DFT results

[MS1] La2PtAl6Si4 [No. 166], Sn-for-Si substitution (Sn_Si) (site 1 of 2), 1 in 16: density of states within about 0.4 eV of the Fermi energy = 0.269 states/eV per atom
[GGA-PBEsol] corundum-type indium(III) oxide [No. 167], Au-for-In substitution (Au_In), 3.57% Au (remark: doubtful: the moment doesn't fit the electron count, so bands are partly filled on this k-mesh): net magnetic moment of the simulation cell (spin only) = 1.75 μ_B, largest atomic spin magnetic moment = 0.712 μ_B
[HSE] HfTi3Ge2 [No. 42]: density of states within about 0.4 eV of the Fermi energy = 0.735 states/eV per atom
[HSE] V2MoMn [No. 225], (110) surface plane, 4.2 Å film (remark: doubtful: it includes the strain energy of another functional's geometry): surface energy = 3.08 J/m2
[N12] silver chloride [No. 160], Se-for-Cl substitution (Se_Cl) (site 2 of 4), 1 in 16 (remark: doubtful: the moment doesn't fit the electron count, so bands are partly filled on this k-mesh): net magnetic moment of the simulation cell (spin only) = 0.778 μ_B, largest atomic spin magnetic moment = 0.226 μ_B
[GGA-PBEsol] Cd5SSe2Te2 [No. 8]: harmonic mean of the directional hole effective masses = 0.136 mₑ, shear modulus (VRH average) = 15.10 GPa, E_Hill = 41.04 GPa, isotropic Poisson ratio (VRH) = 0.359, vL (polycrystal) = 3.489 km/s
[r²SCAN] AuO [No. 88], (110) surface plane, 9.6 Å film: mean NN distance = 2.006 Å, extent of the slab's atomic coordinates along the surface normal = 8.922 Å, minimum atomic pair distance r_min = 1.920 Å
[r2SCAN+D3(BJ)-ATM] ScZrIn [No. 194], (10-10) surface plane, 17.3 Å film (remark: doubtful: the cells may differ in a second way, such as a distortion that only some of them made, so their differences needn't come from the stated change): density of states within about 0.2 eV of the Fermi energy = 1.027 states/eV per atom